DFT results

Task: estimate the r2SCAN result for K2NaCuF6 (Fm-3m) (remark: not the ground state).
Answer: largest spin moment on one atom 1.163 μB

Q: What does WC give for the (110) Mg3HfPd4 surface (P4/mmm) (film 6.9 angstroms in thickness)?
A: The density of states within about 0.2 eV of the Fermi level is 0.489 states/eV per atom.

Q: What does PET-OMat-S (machine-learned potential) give for Zr-site W in Hf3ZrRh2 (P4mm) (on 1 of 4 sublattice sites)?
A: The substitution energy is 1.1 eV.

Task: estimate the HSEsol result for Hf substituting for La in La2IrIn8 (Cmmm) (1 in 6).
Answer: density of states within about 0.4 eV of the Fermi level 0.326 states/eV per atom